1. trigonal SiSn (space group No. 156), (11-20) in-plane biaxial strain of +2%, no out-of-plane cell relaxation: LAK density of states within about 0.2 eV of the Fermi level 0.123 states/eV per atom